First-principles data

Crystal & Space group & System & Functional & Remark & Result \\
\hline
tetragonal Pt₅Al & P4/mmm, #123 & - & r2SCAN & - & near-Fermi-level density of states (DOS, window half-width ≈ 0.2 eV) 1.060 states/eV per atom; free-carrier plasma energy averaged over all directions 6.280 eV; Drude plasma frequency for light polarized in the basal plane 6.884 eV; direction-averaged resistivity scaling figure of merit (ρ0λ) 7.110 10⁻¹⁶ Ω m²; in-plane ρλ product 5.997 10⁻¹⁶ Ω m²; ρ0 × λ (∥ c) 11.31 10⁻¹⁶ Ω m² \\
tetragonal Na₂LiInI₄ & I4/mmm, #139 & - & PET-OMat-S (machine-learned potential) & - & incompressibility 14 GPa \\
MoPt2-type WPt₂ & - & pressure: 4 GPa & r2SCAN & - & near-Fermi-level density of states (DOS, window half-width ≈ 0.2 eV) 0.527 states/eV per atom; Fermi-surface average of vF 5.920 10⁵ m/s \\
CsRbHg2Bi2 & P4mm & - & r2SCAN-L & - & E_f -0.28 eV per atom \\
CaSeO4 & I-4 & - & MACE-MPA-0 (machine-learned potential) & doubtful: it relaxed to a cell whose proportions differ from the given one's by over 8% & c44 3.04 GPa; VRH Poisson's ratio 0.391; vL (polycrystal) 2.706 km/s; isotropic aggregate VS 1.144 km/s; θD from elastic constants 133.1 K \\
GaAl5P6 & Pmm2 & - & HSE06 & - & computed electronic band gap 2.27 eV \\
tetragonal K₂InH₅ & P4/mmm, #123 & - & HISS & - & computed electronic band gap 2.55 eV \\
tetragonal La₅YAu₄Li₂ & I4mm, #107 & - & LDA & doubtful: it includes the strain energy of another functional's geometry & E_f -0.45 eV per atom \\